Simulation summary

Crystal	Case	Functional	Remark	Result
amorphous indium gallium oxide with an atomic In:Ga ratio of 1:1	In atom (bonded to 5 O at 2.05 to 2.17 Å), defect-free, melt-quenched sample 5	r2SCAN	such values missed their lab check, which had only other elements; a learned potential made the glass; the sign means little, as η is near 1	¹¹⁵In quadrupolar coupling constant C_Q 96 MHz; asymmetry ηQ of the quadrupole coupling tensor 0.91
HI* → H* + I* on CH2CHCHCH2-precovered Ru(0001) (2.0 CH2CHCHCH2/nm²)	lateral cell area: 1.02 nm²	RPBE//rev-vdW-DF2	the clean surface's value is doubtful	ΔΔE_TS (covered − clean, each vs. gas phase) 0.51 eV